Calculated properties

Q: What does OFR2 give for As at the Si position (As_Si) (next to 3 Mo, 5 Si and 2 W) in W₃MoGe₂Si₆ (#12) (1 out of 18) (remark: doubtful: it includes the strain energy of another functional's geometry)?
A: The substitutional energy is 1.0 eV.

Task: estimate the HSE06 result for Ga at the Ge position (Ga_Ge) in dinickel germanide (Ni₂Ge) (#194) (1 out of 12) (remark: doubtful: it includes the strain energy of another functional's geometry).
Answer: substitutional energy -0.2 eV

Q: What does r2SCAN give for Cu at the Pt position (Cu_Pt) in Pt₆Pd₂B (#225) (1 out of 24)?
A: The substitutional energy is -0.3 eV.

Q: What does PBEsol give for Bi at the Pb position (Bi_Pb) (8-fold site) in Th₅Pb₄ (#193) (1 out of 16)?
A: The substitutional energy is -0.6 eV.

Q: What does r2SCAN give for substitutional Mo (Mo_V) in vanadium metal (V) (#229) (1 out of 32)?
A: The substitutional energy is -0.3 eV.

Task: estimate the PBEsol result for Sn substituting for Ga in Ti3GaCN (P-3m1) (1 in 8).
Answer: substitutional energy 0.0 eV

Q: What does MS-B86bl give for In at the Sn position (In_Sn) in AgCuHgSnS₄ (#82) (1 out of 4) (remark: doubtful: it includes the strain energy of another functional's geometry)?
A: The substitutional energy is -0.2 eV.

Q: What does HSE06 give for Se at the Br position (Se_Br) (site 1 of 3) in KTl₄Br₅ (#71) (1 out of 15) (remark: doubtful: it includes the strain energy of another functional's geometry)?
A: The substitutional energy is 2.6 eV.

Task: estimate the PBEsol result for Ca at the Mg position (Ca_Mg) in Mg₂AuAg (#225) (1 out of 16).
Answer: substitutional energy 0.2 eV

Task: estimate the r2SCAN+SOC result for Sb at the Sn position (Sb_Sn) in Pd₅SnP (#123) (1 out of 4).
Answer: substitutional energy 0.6 eV

Task: estimate the optB86b-vdW result for Ag at the Pt position (Ag_Pt) (10-fold site) in YScPt₂ (#11) (1 out of 16) (remark: doubtful: it includes the strain energy of another functional's geometry).
Answer: substitutional energy 1.9 eV

Q: What does HSE06 give for Pb at the Li position (Pb_Li) in LiCuAl₂Se₄ (#82) (1 out of 8) (remark: doubtful)?
A: The substitutional energy is 4.5 eV.